First-principles data

DFT-r2SCAN predicts that an O atom (bonded to 2 Ga and 1 Zn at 1.78 to 1.98 Å) in amorphous InGaZnO4 (a-InGaZnO4) (defect-free, melt-quenched sample 8) (remark: such values missed their lab check; a learned potential made the glass) has a ¹⁷O QCC (C_Q) of 4.35 MHz and a quadrupolar asymmetry parameter η_Q of 0.56.
HSE06 ΔSCF on r2SCAN+rVV10 geometries predicts that a Mg atom (in C5H5Mg; bonded to 5 C, and to O of the surface) of reacted MgCp2 (split into C5H5Mg (on O) and C5H5 (on Si)) on dried non-crystalline SiO2 with strained, surface-exposed Si and free OH at an areal density of 1.4 nm⁻² (surface concentration Γ = 0.69 nm⁻²) (remark: its lab check passed, but had no case like this; one small patch, and a learned potential made the glass; the surface is metastable, as it has a lower form; its calibration, in a metal, may not carry over; other products may be lower) has a Mg 2p3/2 binding energy (referenced to the vacuum level of the adsorbate-free surface, calibrated to one measured line) of 57.18 eV.
r2SCAN+rVV10 gives trimethylgallium adsorbed on a full inhibitor layer of aniline (bound by aniline → C6H6N* + ½ H2; 2.6 per nm²), less one molecule per cell, on clean Mo(110) (1.54 nm² supercell) (remark: not checked against measurements) a molecular ΔE_ads (negative for binding) of -1.98 eV.
rev-vdW-DF2//r2SCAN+rVV10 gives the reaction [C2H3O2]* + HfCp2Cl2 → Cl* + [C2H3O2]Hf(C5H5)2Cl* (HfCp2Cl2 = dichlorobis(cyclopentadienyl)hafnium) at a full inhibitor layer of acetic acid (bound by AcOH → C2H3O2* + ½ H2; 7.4 per nm²) on bare W(110) (1.48 nm² cell) (remark: not checked against measurements; from a constrained structure, not a true saddle) a transition-state energy referenced to the reactants at infinite separation of 5.17 eV and an E_a from the adsorbed state of 5.63 eV.
optB88-vdW//r2SCAN+rVV10 gives the reaction [C2H3N3]* + Ru(tmm)(CO)3 → [C2H3N3]Ru(tmm)(CO)2* + CO (Ru(tmm)(CO)3 = tricarbonyl(trimethylenemethane)ruthenium) at a full inhibitor layer of 1,2,4-triazole (bound by triazole → C2H3N3*; 3.8 per nm²), less one molecule per cell, on clean Ru(0001) (1.57 nm² supercell) (remark: not checked against measurements; the top may be a constrained point on the way into the layer) a transition-state energy referenced to the reactants at infinite separation of -0.40 eV.
HISS predicts that Ta on Hf's site in HfO2 [Pca21] (net spin 1 μB at charge 0 and 2 μB at charge -1) (remark: such values missed their lab check) has an E_em for electron capture at q = 0 (vertical, if radiative) of 0.23 eV, an optical ionization energy (vertical) for electron detrapping from charge -1 of 2.12 eV, a vertical PL energy, valence band hole captured by the defect at q = -1 of 4.85 eV and a vertical optical ionization energy, hole to the valence band, initial charge state 0 of 6.74 eV.
rev-vdW-DF2 gives a 3-atom Pd cluster on Si(111), with one CH3 on each top Si atom (lowest form found, unreacted with the surface) (remark: the same calculation in r2SCAN+rVV10 missed its lab check; may include a change of the surface itself; an atom lies within the surface; includes the cost of raising sunken adatoms to the surface; a much lower form may have been missed; rests on an intact structure that is metastable against reacting with the surface) an energy to remove one atom from the cluster as an isolated adatom of -1.07 eV.
rev-vdW-DF2 predicts that the reaction H2* + F* → HF* + H* on Si/Ti-terminated C54-TiSi2(131) (axes a < b < c) has a breaking H–H bond length in the transition state of 1.53 Å, a H-F separation at the saddle point for the nascent bond of 1.02 Å, an imaginary frequency of the transition state (magnitude, rigid slab) of 396 1/cm, a net adsorbate charge at the transition state from Bader analysis of -0.64 e and a zero-point vibrational energy correction to the forward reaction barrier of -0.03 eV.